Calculations on BaPbTi2O6 [Amm2] with GGA-PBE yield an electron band mass of 0.77 m₀.

With LAK, we obtain for Hf$_2$CoPt$_3$Si$_4$ [#115] (+4.5% biaxial strain in the (001) plane) a magnetization M of 0.15 μB/atom.

With GGA-PBEsol, we obtain for AuSn$_2$Sb$_2$ [#21] (-0.75% uniaxial strain along [100]) an average volume per atom of 25.4 A^3/atom.

With GGA-PBEsol, we obtain for ScGaN2 [R-3m] (on the lattice of ScInN2) a calculated E$_g$^dir of 1.180 eV.

Calculations on fluorite-type SiO$_2$ [#225] with GGA-PBE yield a relative energy vs. the I4/mmm polymorph of 1208 meV/atom.

With GGA-PBEsol, we obtain for Ce$_2$RuFeSi$_2$ [#115] (remark: doubtful) a D(E) averaged from about 0.2 eV below to about 0.2 eV above E$_F$ of 1.494 states/eV per atom and a spin polarization near the Fermi level of 39.13 %.

Calculations on Hf$_2$ZrS$_6$ [#148] (+2.25% biaxial strain in the (0001) plane, other dimensions held) with PBE+D3(BJ) yield an electron band mass of 0.71 m₀.

Calculations on Ge2Sc2Se2Te3 [Cm] with GGA-PBEsol yield an E$_f$ of -0.80 eV/atom.